Calculations on Ti₂Cr₂C₃N (R-3m, no. 166) with SevenNet-l3i5 (machine-learned potential) yield an elastic constant C44 of 119.6 GPa, a Poisson's ratio (Hill average) of 0.326, a longitudinal speed of sound in a polycrystal of 8.472 km/s, a transverse speed of sound in a polycrystal of 4.306 km/s and an elastic Debye temperature of 686.7 K.

Calculations on Cd-site Na (Na_Cd) in CsRbCd₂Sb₂ (P4mm, no. 99) (1 out of 8) with PBEsol yield a substitution energy of -0.1 eV.

With HSE06, we obtain for V₂SnO₆ (Cm, no. 8) a formation energy of -2.2 eV/atom.

With HISS, we obtain for a neutral Pd monovacancy (V_Pd) in Ta₂PdC (R-3m, no. 166) (28 atoms per supercell) a density of states within about 0.4 eV of the Fermi level of 0.402 states/eV per atom.

With PBEsol, we obtain for a (0001) film of Sc₃Rh₂ (thickness of about 11 Å, with substitution of the outermost Sc by Hf) a work function of 3.0 eV.

Calculations on the neutral P self-interstitial (Pᵢ) in RaIn₂P₂ (P6₃/mmc, no. 194) (30 atoms per supercell) with LAK yield a net spin moment of the cell of 1 μB and a largest spin moment on one atom of 0.237 μB.

With HISS, we obtain for B-site Ga (Ga_B) (6-fold site) in Ta₇Ru₆B₈ (P6/m, no. 175) (1 out of 16) a density of states within about 0.4 eV of the Fermi level of 0.275 states/eV per atom.

Calculations on MgGeNb2O8 (Cm) with PBEsol yield a lattice constant a of 12.51 Å, a lattice constant b of 3.813 Å and a lattice constant c of 6.584 Å.

With r2SCAN, we obtain for an ordered CdSe₀.₅Te₀.₅(100) slab (P4/nmm, no. 129) (8.3 Å thick) an ionization potential of 5.1 eV.

Calculations on MgPtPdAl (F-43m, no. 216) with HSE06 yield a density of states within about 0.2 eV of the Fermi level of 0.311 states/eV per atom and a mean Fermi velocity of 10.66 10⁵ m/s.

Calculations on RhPt₃Sb₈ (R-3, no. 148) with PBEsol yield a shear modulus (Hill average) of 50.43 GPa, a Young's modulus (Hill average) of 133.0 GPa, an elastic constant C11 of 187.3 GPa, an elastic constant C12 of 83.36 GPa, an elastic constant C13 of 97.53 GPa and an elastic constant C33 of 168.7 GPa.

With SevenNet-l3i5 (machine-learned potential), we obtain for Ca substituting for Sc in Y2ScAlO6 (R-3) (1 in 4) a substitution energy of 3.6 eV.